Computed values

| Formula | Symmetry | Theory | Remark | ΔHf [eV/atom] |
|---|---|---|---|---|
| Nb3W2Mo3 | P-1 | HSE06 | doubtful: it includes the strain energy of another functional's geometry | -0.13 |
| orthorhombic Hf3SiC | Cmcm | BEEF-vdW | doubtful: it includes the strain energy of another functional's geometry | -0.81 |
| cubic ordered Mg0.75Hg0.25Te | P-43m | r2SCAN | - | -0.83 |
| Ba3Sr5Ca2Zn2 | Imm2 | MS-B86bl | doubtful: it includes the strain energy of another functional's geometry | -0.03 |